DFT results

r²SCAN+rVV10 gives Rb3Sb2OCl10 [I4/mmm] an O 2p PDOS per atom integrated over occupied states of 5.1, an oxygen 2p band centre (filled states only, Fermi level at zero) of -3.87 eV, a Cl 3p PDOS per atom integrated over occupied states of 5.5 and a chlorine 3p band centre (filled states only, Fermi level at zero) of -3.27 eV.

r²SCAN predicts that MgGa2Bi [P4/mmm] has a Bi 6p PDOS per atom integrated over occupied states of 3.6 and a bismuth 6p band centre (filled states only, Fermi level at zero) of -3.11 eV.